Computed values

* thermal ALD of Co on Co(0001) from CoH(PF3)4, then (CH3)3CNH2, doses: 10 Pa for 2 s then 100 Pa for 10 s, with 5 s purges: a mean-field microkinetic model on optB88-vdW//rev-vdW-DF2 (worse than guessing on published processes) (remark: this model missed its lab check; saturation is unsure, as dense layers rebuild the surface; no growth of Co, with solid C favoured; that may be false, as this functional puts deposition too far uphill; the precursor alone deposits more if its residues can form a compound) net number of Co atoms deposited per unit area per cycle at 300 °C 0.00 atoms/nm², net number of Co atoms deposited per unit area per cycle at 400 °C 0.00 atoms/nm²
* thermal ALD of CoSi2 on Co/Si-terminated CoSi2(110) from Co(tmeda)Cl2, then Si2H6, doses: 10 Pa for 2 s then 100 Pa for 10 s, with 5 s purges, tmeda: tetramethylethylenediamine: a mean-field microkinetic model on optB88-vdW//rev-vdW-DF2 (worse than guessing on published processes) (remark: this model missed its lab check; growth from the precursor alone may be false; the model has no sink for the precursor's carbon, so any that stays limits growth; some by-products' volatility is assumed; saturation is unsure, as dense layers rebuild the surface; self-limited growth, with solid C favoured; not yet steady) net number of Co atoms deposited per unit area per cycle at 100 °C 0.30 atoms/nm², net number of Si atoms deposited per unit area per cycle at 100 °C 0.60 atoms/nm²